Calculated properties

- amorphous Te$_{84}$In$_{16}$: r2SCAN+rVV10 (remark: a learned potential made the glass) density 5.740 g/cm³, Young's modulus 20.4 GPa, mean coordination 2.76, mean bond length 2.866 Å, formation energy -0.0526 eV/atom
- amorphous Hf$_{0.44}$Sc$_{0.32}$Zr$_{0.24}$O$_x$N$_y$ (N/(N+O) = 0.11): r2SCAN+rVV10 (remark: a learned potential made the glass) density 7.006 g/cm³, Young's modulus 149 GPa, mean coordination of the cations 6.16, mean bond length 2.121 Å, formation energy -3.50 eV/atom
- amorphous La$_2$O$_3$-TiO$_2$-HfO$_2$ (34 mol% HfO$_2$ and 25.8 mol% La$_2$O$_3$, balance TiO$_2$): r2SCAN+rVV10 (remark: a learned potential made the glass) density 6.377 g/cm³, Young's modulus 99.8 GPa, mean coordination of the cations 6.41, mean bond length 2.248 Å, formation energy -3.65 eV/atom
- amorphous Ta$_2$O$_5$-ZrO$_2$-HfO$_2$ (33.3 mol% Ta$_2$O$_5$ and 22.7 mol% HfO$_2$, balance ZrO$_2$): r2SCAN+rVV10 (remark: a learned potential made the glass) density 7.418 g/cm³, Young's modulus 107 GPa, mean coordination of the cations 6.08, mean bond length 2.053 Å, formation energy -3.33 eV/atom
- amorphous Ge32Te51.7S16.3: a learned potential density 4.774 g/cm³, number density 30.45 atoms/nm³, mean coordination 2.713
- amorphous Ge42As22S36: r2SCAN+rVV10 (remark: a learned potential made the glass) density 4.089 g/cm³, Young's modulus 39.2 GPa, mean coordination 3.04, mean bond length 2.390 Å, formation energy -0.0878 eV/atom
- amorphous Sn66Ga19Zr15 oxide: r2SCAN+rVV10 (remark: a learned potential made the glass) density 6.186 g/cm³, Young's modulus 124 GPa, mean coordination of the cations 5.75, mean bond length 2.051 Å, formation energy -2.07 eV/atom
- amorphous HfO$_2$-Al$_2$O$_3$-ZrO$_2$-SiO$_2$ (15.6 mol% ZrO$_2$, 11.1 mol% Al$_2$O$_3$ and 6.7 mol% SiO$_2$, balance HfO$_2$): r2SCAN+rVV10 (remark: a learned potential made the glass) density 7.490 g/cm³, Young's modulus 144 GPa, mean coordination of the cations 5.95, mean bond length 2.049 Å, formation energy -3.57 eV/atom